DFT results

PBE run on BaSrTi2O6 (Amm2) finished: distance from Ba to its farthest first-shell neighbor = 2.924 Å
PBEsol run on BaSi (Cmcm), biaxially strained by -1.5% in the (001) plane finished: distance from Ba to its farthest first-shell neighbor = 4.117 Å, relative change in the (001) interplanar spacing = 0.691 %
PBE run on Ba2Sn (Pnma), uniaxially strained by +1.5% along [001] finished: distance from Ba to its farthest first-shell neighbor = 3.764 Å, mean transverse strain ε_trans = -0.513 %
PBEsol run on orthorhombic Ba2SmCu3O7, biaxially strained by +2.4% in the (001) plane finished: distance from Ba to its farthest first-shell neighbor = 2.949 Å, relative change in the (001) interplanar spacing = -1.925 %
PBEsol run on BaTiO3 (Amm2), -1.6% biaxial strain in the (001) plane finished: distance from Ba to its farthest first-shell neighbor = 2.952 Å, relative change in the (001) interplanar spacing = 0.898 %
PBE run on Ba2CaHf3O9 (Amm2), uniaxially strained by +2.4% along [100] finished: distance from Ba to its farthest first-shell neighbor = 3.693 Å, mean transverse strain ε_trans = -0.486 %
PBEsol run on BaPbTi2O6 (Pmm2), biaxially strained by -1.5% in the (001) plane finished: distance from Ba to its farthest first-shell neighbor = 3.031 Å, relative change in the (001) interplanar spacing = 3.447 %
PBEsol run on BaSrHfTiO6 (Pmmm), biaxially strained by +2% in the (100) plane finished: distance from Ba to its farthest first-shell neighbor = 2.902 Å, relative change in the (100) interplanar spacing = -1.007 %
PBE run on Ba2OI2 (Ibam), biaxially strained by -1.5% in the (001) plane finished: distance from Ba to its farthest first-shell neighbor = 2.540 Å, relative change in the (001) interplanar spacing = 0.788 %
PBE run on Ba2SrTi3O9 (Cmmm), uniaxially strained by -3.6% along [010] finished: distance from Ba to its farthest first-shell neighbor = 2.845 Å, mean transverse strain ε_trans = 0.897 %
PBE run on BaMnPbBi (Imm2), +3.6% uniaxial strain along [001] finished: distance from Ba to its farthest first-shell neighbor = 4.177 Å, mean transverse strain ε_trans = -1.179 %
PBE run on BaSrCoNiO5 (Pmmm) finished: distance from Ba to its farthest first-shell neighbor = 2.795 Å